Within r2SCAN on r2SCAN+rVV10 geometries, intact adsorbed 1,2,4-triazole on amorphous SiO2 with a surface OH density of 4.1 nm⁻² (adsorbed at a surface density of 0.69 × 10¹⁴ per cm²) (remark: one small patch, and a learned potential made the glass; the surface is metastable, as it has a lower form) is found to have a change in the vacuum energy level from the adsorbate-free to the adsorbate-covered surface of -0.13 eV. Within DFT-PBEsol, the band of the C-H stretch of CH bonded to three C (mixed with the motion of the slab's own bonds; 16 modes per cell) on H-passivated diamond(111) with a single H on each top-layer C (in-plane cell area of 0.9 nm²) (remark: not checked against measurements) is found to have an infrared intensity per cell for polarization perpendicular to the surface of 200 km/mol. Within DFT-r2SCAN, a Zn atom (bonded to 4 O; 2.63 Å from the defect) at an O vacancy (charge +2; the missing O was bonded to 2 In, 1 Ga and 1 Zn; nearest metals Ga at 2.1 Å, In at 2.4 Å, Zn at 2.6 Å, In at 2.8 Å and Zn at 3.2 Å) in amorphous InGaZnO4 (remark: not checked against measurements; a learned potential made the glass; includes a lasting rearrangement of the glass; without the cell's charged background, about 0.2 eV higher per unit of positive charge; with the core hole its sign may differ) is found to have a Zn 1s binding energy shift in the initial-state approximation, relative to the Zn mean in the pristine film of 0.31 eV and an initial-state Zn 1s core-level binding energy shift relative to the same atom in the defect-free structure of 0.27 eV. Within r2SCAN-D4//ωB97X-D3(BJ), the gas-phase dissociative electron attachment e⁻ + 2-C5F8 → C2F5⁻ + CF3CC (parent molecule: octafluoro-2-pentyne) (remark: not checked against measurements) is found to have a thermodynamic threshold (T = 0 K) of 3.35 eV. cleavage of H from the cyclic adsorbate cyclo[C(CH(CH2)2)CHCC(CH3)(O)CHCH]*, leaving cyclo[C(CH(CH2)2)CCHC(CH3)(O)CCH]* and H*, on Ru(10-15) was studied in RPBE//rev-vdW-DF2, where its barrier height from the adsorbed reactant to the transition state equals 0.79 eV. a freestanding (110)-oriented tetragonal Hf0.5Zr0.5O2 (P42/nmc) thin film with a thickness of 6 cation layers (indices based on a 3.6 × 3.6 × 5.2 Å unit cell, layered Hf/Zr ordering, bare surfaces) was studied in PBEsol on r2SCAN+rVV10 geometries (remark: not checked against measurements), where its energy of the uncleaved crystal above the bulk monoclinic phase (space group P21/c) equals 106.6 meV per cation. the surface dissociation step CH3N(CH3)CHCH2* + * → CH3N(CH3)CCH2* + H* on Al/Ni-terminated NiAl(110) was studied in rev-vdW-DF2 (remark: not checked against measurements), where its reaction energy at infinite separation of the adsorbed species equals 0.07 eV. Within transition-state theory on ωB97M-V//r2SCAN+rVV10, the reaction HfCl4 → HfCl3* + Cl* on clean, unfunctionalized surface of amorphous Al2O3 (1.11 nm² supercell, gas pressure 10 Pa) (remark: r2SCAN+rVV10 missed its lab check on sticking probabilities; one patch of a glass that a learned potential made; the product can fall back, so it assumes a further step that takes 1 s) is found to have a log10 of the net rate per site in s⁻¹ at 150 °C, for this reaction in the absence of competing ones of 2.2, a log10 of the net rate per site in s⁻¹ at 250 °C, for this reaction in the absence of competing ones of 1.8, a log10 of the net rate per site in s⁻¹ at 350 °C, for this reaction in the absence of competing ones of 1.6 and a log10 of the net rate per site in s⁻¹ at 450 °C, for this reaction in the absence of competing ones of 1.4. Within r2SCAN+rVV10, the reaction Zr-O + NH3 → Zr-NH2 + H-O of one molecule with one Zr-O bond in a-ZrO2 (single typical site: bond length 2.02 Å, Zr under attack with 7 O neighbors, departing O with 3 Zr neighbors and angles to the bond of 107° and 145°) (remark: barely checked against measurements; a learned potential made the glass; other bonds change too; probably about 0.2 eV too low, to judge by coupled cluster on molecules; the search is unsure in glasses with a metal; includes the molecule's move from another atom, where it may react more easily; the attacked bond doesn't fully break) is found to have an ETS − E(lowest state of the molecule beside the bond) of 1.01 eV. Interstitial N (N_i) in monoclinic hafnium oxide (space group No. 14) (net magnetization 0 μB (q = -1), 1 μB (q = -2)) was studied in DD-r2SCAN (remark: a lower electronic state was found; one charge is never the lowest (negative U); the host also self-traps holes; such values missed their lab check), where its classical (Franck-Condon) emission energy for radiative hole capture at charge -2 equals 1.68 eV. Within r2SCAN on r2SCAN+rVV10 geometries, one H2 molecule in borophosphosilicate glass (BPSG) with 3 B and 2 P atoms per 14 Si atoms (Si28B6P4O75 cell) (deepest energy well in a single cell, centered 2.98 Å from the closest atom of the undisturbed matrix, with a closest contact of 2.73 Å between H and O) (remark: not checked against measurements; the glass is a bond-switching model) is found to have a ΔE_sol (free gas → dissolved state, negative if exothermic) of -0.03 eV. Within harmonic transition-state theory on RPBE//rev-vdW-DF2, the reaction Ni(EtCp)2* → Ni(cyclo[C(CHCH3)CHCHCHCH])(EtCp)* + H* on Ni(111) is found to have a log10 of the reverse rate constant in s⁻¹ at 300 °C, per site at unit coverages of 6.3 and a log10 of the reactive sticking probability at 300 °C of -13.1.